* adsorbate-free Mo (110) facet, surface Mo atom (bonded to H and 10 Mo; level with the adsorbate-free surface's top heavy atom; one of 2 alike) beside reacted AlH3(NMe3) (split into C3H11AlN (on Mo) and H (on Mo)), areal coverage of 0.89 per square nanometer: RPBE ΔSCF on r2SCAN+rVV10 geometries (remark: its lab check passed, but had no case like this; other products may be lower) core-level Mo 3d5/2 binding energy (from the Fermi level, calibrated to one measured line) 227.71 eV, core-level Mo 3d5/2 binding-energy shift (relative to the substrate's own line) -0.19 eV